crystal & functional & remark & work of separation of the perfect crystal along the grain boundary planes [J/m2] \\
\hline
Σ29 (730)[001] symmetric tilt grain boundary in bcc Nb & r2SCAN & not checked against measurements & 4.81 \\
(41$\bar{5}$4) twin in WC-type TaN & r2SCAN & not checked against measurements & 6.80 \\
β-Sn STGB with boundary plane (503) and tilt axis [010] & r2SCAN & not checked against measurements & 0.90 \\
Σ25 (430)[001] symmetric tilt grain boundary in rock-salt ZrN & r2SCAN & not checked against measurements & 5.08 \\
Σ73 (981)[-111] symmetric tilt grain boundary in fcc Ir & r2SCAN & not checked against measurements & 6.29 \\
Σ17(223)[1$\bar{1}$0] STGB in diamond-cubic Ge & r2SCAN & not checked against measurements & 2.34 \\
the Σ37 (743)[-111] symmetric tilt grain boundary in diamond-cubic Si & r2SCAN & not checked against measurements & 3.28 \\
Σ17 (410)[001] symmetric tilt grain boundary in rutile TiO2 & r2SCAN & not checked against measurements & 2.42 \\
Σ5 (430)/(100)[001] asymmetric tilt grain boundary in fluorite CoSi2 & r2SCAN & not checked against measurements & 4.70 \\
the Σ7 (21-30)[0001] symmetric tilt grain boundary in hcp Ti & r2SCAN & not checked against measurements & 4.10 \\
Σ5 (210)[001] symmetric tilt grain boundary in bcc Fe & r2SCAN & not checked against measurements & 5.05 \\
Σ73 (1 1 12)[1-10] symmetric tilt grain boundary in bcc W & r2SCAN & not checked against measurements & 8.46 \\
(211) twinning interface in monoclinic HfO$_2$ & r2SCAN & not checked against measurements & 4.29 \\
Σ11 (113) twin boundary in B20 CoSi & r2SCAN & not checked against measurements & 4.57 \\
(42$\bar{6}$1) twin grain boundary in WC-structured WC & r2SCAN & not checked against measurements & 8.46 \\